Simulation summary

crystal; symmetry; case; method; remark; result
hydroxylated m-HfO2(-111), OH_t = 2.3 nm⁻² and OH_br = 2.3 nm⁻² (t = terminal, br = bridging); -; reaction W(CO)6 → W(CO)5* + CO (neutral ligand's displacement), 1.31 nm² cell; HSE06-D3(BJ)//r²SCAN+rVV10; not checked against measurements; "reaction energy (from the separated reactants to the separated products) -0.11 eV; reaction energy (from the separated reactants to the adsorbed products, before desorption) -0.48 eV; desorption energy of the gaseous product 0.37 eV"
bixbyite In2O3; Ia-3; Ga on In's site next to Zn on In's site, charge -1, on the In site with 6 O at 2.18 Å and the In site with 6 O at 2.13 to 2.23 Å, atom: O with 1 Ga at 1.99 Å, 2 In at 2.12 to 2.19 Å and 1 Zn at 2.30 Å, 2.0 Å from the defect; r²SCAN ΔSCF; such values missed their lab check; "core-level O 1s binding-energy shift (relative to the perfect crystal) -0.76 eV; initial-state part of the O 1s shift (relative to the perfect crystal) -0.76 eV; final-state (screening) part of the O 1s shift (relative to the perfect crystal) 0.00 eV"
the reaction H2O* + Cl* → HCl* + OH* on Rh(211) precovered with 5.6 Cl per nm²; -; 1.07 nm² cell; r²SCAN+rVV10//rev-vdW-DF2; "the same calculation in rev-vdW-DF2 missed its lab check on clean surfaces' barriers; the slab's lower magnetic state isn't used"; "activation barrier from the separately adsorbed reactants 1.60 eV; reverse activation barrier from the separately adsorbed products 0.50 eV; energy of the transition state less that on the clean surface, both relative to the gas 1.11 eV"
bare CoSi2(111), ending in a Si-Co-Si trilayer; -; ordered monolayer of the thiol C8H18S (R-SH → RS* + ½ H2, R = octyl); r²SCAN+rVV10 on rev-vdW-DF2 geometries; "not checked against measurements; a small difference, which magnifies errors"; "reaction energy per added molecule (on going from 3.28 to 4.10 per nm², negative if favourable) -1.5 eV; reaction energy per added molecule (on going from 4.10 to 5.47 per nm², negative if favourable) 0.3 eV"